| Compound | Symmetry | System | Functional | Result |
|---|---|---|---|---|
| hexagonal Ge$_{3}$Si$_{3}$N$_{8}$ | P$\bar{6}$ | - | DFT-PBE | volume 12 Å³ per atom |
| tetragonal Pb$_{2}$TiMnO$_{6}$ | P4/mmm | (001) biaxial strain, ε = +2% | DFT-PBE | net moment 0.3 μB per atom |